Calculated properties

Formula & Space group & Method & Bulk modulus [GPa] \\
\hline
monoclinic Ni$_5$Ce$_2$B$_4$ & No. 12 & r²SCAN & 144 \\
MoFeP2 & P63/mmc & r²SCAN & 189 \\
tetragonal Rh$_3$MgSc$_2$ & No. 123 & r²SCAN & 141 \\
tetragonal In$_2$Zn$_5$Te$_8$ & No. 119 & r²SCAN+rVV10 & 42 \\